{"compound": "Pb5C4Ge", "space_group": "I-4", "method": "r²SCAN", "ρ [g/cm³]": 9.204, "avg. NN distance r_NN [Å]": 2.349, "cell length a [Å]": 8.691, "unit cell dimension c [Å]": 5.525, "mean distance between the Pb site and its first-shell neighbors [Å]": 2.330}
{"compound": "SnSiS2Te2", "space_group": "P21", "method": "r²SCAN+D3(BJ)", "ρ [g/cm³]": 4.049, "avg. NN distance r_NN [Å]": 2.315, "cell length a [Å]": 6.938, "lattice parameter b [Å]": 8.004, "unit cell dimension c [Å]": 7.427, "conventional-cell β [degrees]": 112.1}
{"compound": "TaHf2S2Se4", "space_group": "P3m1", "method": "r²SCAN+rVV10", "ρ [g/cm³]": 7.303, "avg. NN distance r_NN [Å]": 2.587, "cell length a [Å]": 3.626, "unit cell dimension c [Å]": 18.33, "⟨d⟩ from the Hf site to its 6 NNs [Å]": 2.617}
{"compound": "rubidium copper iodide (Rb3Cu2I5)", "space_group": "Immm", "method": "HSE", "ρ [g/cm³]": 4.400, "avg. NN distance r_NN [Å]": 3.058, "cell length a [Å]": 4.513, "lattice parameter b [Å]": 6.549, "unit cell dimension c [Å]": 25.99, "average nearest-neighbor distance around Cu (CN = 5) [Å]": 2.885}
{"compound": "Sr-Cu-Pt-Ga compound SrCuPtGa2", "space_group": "I-4m2", "method": "r²SCAN", "ρ [g/cm³]": 8.227, "avg. NN distance r_NN [Å]": 2.669, "unit cell dimension c [Å]": 10.28, "⟨d⟩ from the Ga site to its 5 NNs [Å]": 2.541}
{"compound": "Mg-Ag compound Mg5Ag3", "space_group": "Cmmm", "method": "r²SCAN", "ρ [g/cm³]": 4.904, "avg. NN distance r_NN [Å]": 2.862, "mean distance between the Ag site and its first-shell neighbors [Å]": 2.939}
{"compound": "NaGeSb", "space_group": "P3m1", "method": "r²SCAN", "ρ [g/cm³]": 4.338, "avg. NN distance r_NN [Å]": 2.849, "cell length a [Å]": 4.039, "unit cell dimension c [Å]": 5.891, "⟨d⟩ from the Na site to its 6 NNs [Å]": 3.254}
{"compound": "sodium thorium gold selenide (Na2ThAu2Se4)", "space_group": "C2/m", "method": "r²SCAN", "ρ [g/cm³]": 7.390, "avg. NN distance r_NN [Å]": 2.755, "cell length a [Å]": 14.85, "lattice parameter b [Å]": 4.183, "unit cell dimension c [Å]": 7.723, "conventional-cell β [degrees]": 112.3}
{"compound": "cesium zinc phosphide (Cs4ZnP2)", "space_group": "R-3m", "method": "HSE", "ρ [g/cm³]": 3.578, "avg. NN distance r_NN [Å]": 3.017, "cell length a [Å]": 6.199, "unit cell dimension c [Å]": 27.57, "⟨d_NN⟩ for P [Å]": 2.218}
{"compound": "Mo-Cu-Fe-Al compound MoCuFeAl", "space_group": "P4mm", "method": "r²SCAN", "ρ [g/cm³]": 7.957, "avg. NN distance r_NN [Å]": 2.484, "cell length a [Å]": 2.784, "unit cell dimension c [Å]": 6.527, "⟨d⟩ from the Cu site to its 14 NNs [Å]": 2.769}
{"compound": "CdZn3S4", "space_group": "P-4m2", "method": "HSE", "ρ [g/cm³]": 4.268, "avg. NN distance r_NN [Å]": 2.379, "cell length a [Å]": 3.903, "unit cell dimension c [Å]": 11.15, "⟨d⟩ from the S site to its 4 NNs [Å]": 2.400}
{"compound": "Li2CdSiS2Te2", "space_group": "Fmm2", "method": "r²SCAN", "ρ [g/cm³]": 3.897, "avg. NN distance r_NN [Å]": 2.379, "cell length a [Å]": 8.112, "lattice parameter b [Å]": 8.573, "unit cell dimension c [Å]": 11.61, "average nearest-neighbor distance around S (CN = 4) [Å]": 2.431}
{"compound": "potassium sodium indium chloride (KNa2InCl6)", "space_group": "R-3", "method": "r²SCAN", "ρ [g/cm³]": 2.446, "avg. NN distance r_NN [Å]": 2.640, "cell length a [Å]": 7.295, "unit cell dimension c [Å]": 18.23, "⟨d⟩ from the Na site to its 9 NNs [Å]": 3.250}
{"compound": "TiHfY2N2O4", "space_group": "C2", "method": "r²SCAN", "ρ [g/cm³]": 6.699, "avg. NN distance r_NN [Å]": 2.058, "cell length a [Å]": 9.563, "lattice parameter b [Å]": 5.635, "unit cell dimension c [Å]": 5.560, "conventional-cell β [degrees]": 124.8}
{"compound": "Pt-Sn compound PtSn2", "space_group": "Pnnm", "method": "r²SCAN", "ρ [g/cm³]": 10.28, "avg. NN distance r_NN [Å]": 2.691, "cell length a [Å]": 6.147, "lattice parameter b [Å]": 6.512, "unit cell dimension c [Å]": 3.491, "⟨d⟩ from the Sn site to its 6 NNs [Å]": 3.002}
{"compound": "copper vanadium oxide (CuVO3)", "space_group": "Cmcm", "method": "r²SCAN", "ρ [g/cm³]": 3.898, "avg. NN distance r_NN [Å]": 1.777, "cell length a [Å]": 5.319, "lattice parameter b [Å]": 10.08, "unit cell dimension c [Å]": 5.164, "⟨d⟩ from the Cu site to its 5 NNs [Å]": 2.091}